First-principles data

compound; case; theory; remark; mean length of the stretching bonds [Å]
a-SiO2 with 4.1 surface OH sites per nm²; "band of the O-H stretch of hydrogen-bonded OH bonded to Si (the higher in wavenumber of 2 such; one mode per cell) at the reacting site before the step (O)2Hf(NEtMe)2* + H2O → (O)2Hf(NEtMe)(OH)* + HNEtMe (earlier: Hf(NEtMe)4 binds at O-H and loses NEtMe as HNEtMe, then the grafted group loses NEtMe as HNEtMe to another O-H), 1.5 nm² supercell"; rev-vdW-DF2; one small patch, and a learned potential made the glass; 0.984